With MACE-MPA-0+D3(BJ) (machine-learned potential), we obtain for Ba2YNbO6 (Fm-3m) (+0.5% uniaxial strain along [111]) an E_strain of 0.192 meV atom⁻¹ and a uniaxial normal stress (compression negative) of 0.790 GPa.
With GFN1-xTB (tight binding), we obtain for Nb2Se (P4/nmm, tetragonal) (-1% isotropic strain within the (001) plane) (remark: doubtful: it relaxed to a cell whose proportions differ from the given one's by over 8%) a calculated band gap of 0.0 eV.